| Compound | Space group | System | Theory | Result |
|---|---|---|---|---|
| trigonal trimagnesium diantimonide | - | +1.5% biaxial strain in the (0001) plane | LAK | E(ε) − E(0) 3.886 meV atom⁻¹; average in-plane stress (tensile positive) 1.515 GPa |
| delafossite CuGaO2 | R-3m | +3.6% uniaxial strain along [0001] | DFT-PBEsol | E(ε) − E(0) 17.82 meV atom⁻¹; uniaxial stress (+ tensile, − compressive) 14.69 GPa |
| zincblende gallium(III) antimonide | F-43m | +1.5% biaxial strain in the (110) plane, other dimensions held | PBE+D3 | E(ε) − E(0) 4.403 meV atom⁻¹; average in-plane stress (tensile positive) 1.678 GPa |
| zincblende zinc monoselenide | F-43m | -2.4% uniaxial strain along [001] | Stillinger-Weber (force field) | E(ε) − E(0) 2.491 meV atom⁻¹; uniaxial stress (+ tensile, − compressive) -1.446 GPa |
| w-aluminium nitride | - | +1.5% uniaxial strain along [11-20], other dimensions held | MEAM (force field) | E(ε) − E(0) 2.299 meV atom⁻¹; uniaxial stress (+ tensile, − compressive) 4.471 GPa |
| rhombohedral hexaboron monoxide | R-3m | -3% biaxial strain in the (0001) plane, other dimensions held | PET-OMAD-S (machine-learned potential) | E(ε) − E(0) 29.10 meV atom⁻¹; average in-plane stress (tensile positive) -22.87 GPa |
| rocksalt barium monosulfide | - | +2% biaxial strain in the (001) plane, other dimensions held | PET-OMAD-S (machine-learned potential) | E(ε) − E(0) 8.674 meV atom⁻¹; average in-plane stress (tensile positive) 2.026 GPa |
| tetragonal ordered Mg0.5Cd0.5S | P-4m2 | +3% biaxial strain in the (001) plane | PBEsol+D3 | E(ε) − E(0) 5.207 meV atom⁻¹; average in-plane stress (tensile positive) 1.162 GPa |
| perovskite potassium trifluoromagnesate | Pm-3m | +2.4% biaxial strain in the (001) plane, other dimensions held | PET-OMAD-S (machine-learned potential) | E(ε) − E(0) 7.463 meV atom⁻¹; average in-plane stress (tensile positive) 3.676 GPa |
| rocksalt titanium(III) nitride | - | +2% uniaxial strain along [111] | SevenNet-l3i5 (machine-learned potential) | E(ε) − E(0) 3.983 meV atom⁻¹; uniaxial stress (+ tensile, − compressive) 6.763 GPa |
| 2H-elemental silicon | - | +1.6% uniaxial strain along [11-20] | PET-OMAD-S (machine-learned potential) | E(ε) − E(0) 1.903 meV atom⁻¹; uniaxial stress (+ tensile, − compressive) 1.884 GPa |
| CuAu-ordered Ga0.5Al0.5As | - | +2.4% biaxial strain in the (110) plane | PET-MAD-S 1.6 (machine-learned potential) | E(ε) − E(0) 8.229 meV atom⁻¹; average in-plane stress (tensile positive) 2.386 GPa |
| 3C-carborundum | F-43m | -2.4% uniaxial strain along [110] | GFN1-xTB (tight binding) | E(ε) − E(0) 7.344 meV atom⁻¹; uniaxial stress (+ tensile, − compressive) -8.742 GPa |
| B2AsSb | P-4m2 | +3% biaxial strain in the (100) plane, other dimensions held | DFT-PBEsol | E(ε) − E(0) 25.74 meV atom⁻¹; average in-plane stress (tensile positive) 8.287 GPa |
| delafossite copper aluminum dioxide | R-3m | -0.5% biaxial strain in the (0001) plane | DFT-PBEsol | E(ε) − E(0) 0.771 meV atom⁻¹ |
| tetragonal B3N2As | I-4m2 | -3% uniaxial strain along [100], other dimensions held | DFT-PBEsol | E(ε) − E(0) 14.04 meV atom⁻¹; uniaxial stress (+ tensile, − compressive) -18.80 GPa |